Formula	Symmetry	System	Method	Remark	Result
In2GaPAs2	P3m1	neutral P on the Ga site (P_Ga) (next to 3 As and 1 P), 48-atom cell, from the pure elements	MACE-MPA-0+D3(BJ) (machine-learned potential)	-	defect formation energy 1.88 eV
Hf4C3Ge	P6_3/mmc	-	DFT-PBEsol	-	N(E) within ~0.4 eV of E_F 0.207 states/eV per atom
VPt3S8	P-3m1	Fe dopant on a Pt site (Fe_Pt) (site 1 of 2), 1 in 9	DFT-r2SCAN	doubtful: it includes the strain energy of another functional's geometry	ΔE_sub 0.70 eV
HfTa2Nb3N6	P-6m2	neutral interstitial N (N_i), 48-atom cell, from the pure elements	AM05	doubtful: it includes the strain energy of another functional's geometry	defect formation energy 3.59 eV
BaFeAl3	Pm-3m	Mn dopant on a Fe site (Mn_Fe), 1 in 7	DFT-PBEsol	-	N(E) within ~0.4 eV of E_F 0.378 states/eV per atom
ZrCuGe(001) surface	P4/nmm	20.0 Å film	DFT-HSE06	-	N(E) within ~0.2 eV of E_F 0.332 states/eV per atom
Ba3Pd4Zn4	I-42m	In dopant on a Zn site (In_Zn), 1 in 12	DFT-HSE06	-	ΔE_sub -0.28 eV
ScZrBi	-	(001)-oriented film, about 8 Å thick (on the ordered crystal's own axes), with Lu for the outermost Sc	DFT-PBEsol	-	work function φ 2.84 eV
Sc4ZnN3	P6_3/mmc	Fe dopant on a Zn site (Fe_Zn), 16.7% Fe	DFT-HSE06	-	total magnetic moment per cell 1.529 Bohr magnetons; highest spin magnetic moment among all atomic sites 2.979 Bohr magnetons
Sr2Rh3Sn	R-3m	-	DFT-PBEsol	-	N(E) within ~0.4 eV of E_F 0.664 states/eV per atom
Ti2Ir2Sn	P4/mbm	-	DFT-HSE06	-	N(E) within ~0.4 eV of E_F 0.237 states/eV per atom
Pt2PdIn4	R-3m	-	DFT (LDA)	-	N(E) within ~0.2 eV of E_F 0.446 states/eV per atom
AsTeS2	P1	Ge dopant on an As site (Ge_As) (site 1 of 2), 1 in 8	DFT-PBEsol	-	ΔE_sub 0.05 eV
MgPt4NiPd3	Fmm2	-	DFT-HSE06	-	net magnetic moment μ 0.25 Bohr magnetons per atom
EuIrSn2(001) surface	Cmcm	11.2 Å film	DFT-HSE06	-	net magnetic moment μ 1.77 Bohr magnetons per atom
AgCu2AuSn2	C2/c	Mg dopant on an Ag site (Mg_Ag), 1 in 6	DFT-PBEsol	-	N(E) within ~0.4 eV of E_F 0.340 states/eV per atom
FrICl2	R-3m	Br dopant on an I site (Br_I), 1 in 8	DFT-r2SCAN	-	unit-cell parameter a 6.440 Å; lattice parameter c 12.46 Å; average distance from the dopant site to its 2 nearest neighbors 2.418 Å; per-atom volume change ΔV/V_0 -0.794 %
La8PtAu2(110) surface	C2/m	15.0 Å film	DFT-r2SCAN	-	mean nearest-neighbour distance 3.012 Å; z_max − z_min of the slab's atomic positions 14.47 Å; shortest interatomic distance d_min 2.799 Å
LuBiO4(010) surface	C2/c	10.9 Å film	r2SCAN+D4	-	surface energy σ 1.59 J/m2
Nb2PN	P6_3/mmc	Se dopant on a P site (Se_P), 25% Se	SCAN	-	N(E) within ~0.4 eV of E_F 0.515 states/eV per atom
CdZrF6	Fm-3m	(001) surface, 4.2 Å film	DFT-HSE06	-	computed band-gap energy 6.58 eV
BaPbTa2O6	Cmmm	S substituting for O (6-fold site), 1 in 18	vdW-DF2	-	N(E) within ~0.4 eV of E_F 0.396 states/eV per atom
In3GaTe3Se	Cm	-	PET-OMat-S (machine-learned potential)	-	formation energy from the elements -0.35 eV/atom
Ba2FeTaO6	P4/mmm	-	DFT-r2SCAN	not the ground state	N(E) within ~0.4 eV of E_F 0.134 states/eV per atom; spin polarization around the Fermi energy -61.65 %; highest spin magnetic moment among all atomic sites 3.981 Bohr magnetons
BaNi2Si	R-3m	-	DFT-r2SCAN	-	N(E) within ~0.2 eV of E_F 0.686 states/eV per atom; average electron speed at the Fermi level 4.292 10⁵ m/s
SnGe2Si2	Imm2	neutral interstitial Ge (Ge_i), 30-atom cell, from the pure elements	DFT-r2SCAN	-	defect formation energy 3.50 eV
ZnP2(100) surface	Pna2_1	13.8 Å film	WC	-	IP 4.97 eV
Y2Ir3Si5	C2/c	Ga substituting for Si (site 3 of 3), 1 in 20	DFT-HSE06	doubtful: the cell isn't fully relaxed	N(E) within ~0.4 eV of E_F 0.272 states/eV per atom
IrGe4	P3_121	Re dopant on a Ge site (Re_Ge) (site 2 of 3), 1 in 24	r2SCAN+D3(BJ)	-	N(E) within ~0.4 eV of E_F 0.297 states/eV per atom
In2Cu2Hf2SeS5	Pm	-	PET-OMat-S (machine-learned potential)	-	bulk modulus K 38 GPa
SrCu2B2O6	I4/mcm	-	DFT-HSE06	not the ground state; doubtful	computed largest E_g near the Fermi energy 3.360 eV
V2AlC	-	(11-20)-oriented film, about 7 Å thick (on the ordered crystal's own axes)	HISS	-	computed band-gap energy 0.00 eV